Calculated properties

- C5H12Cl2N4OZn (P-1, #2), at a pressure of 1.5 GPa: rVV10 (remark: doubtful: two programs disagree under rVV10) hole mass (harmonic mean over directions) 3.889 m_e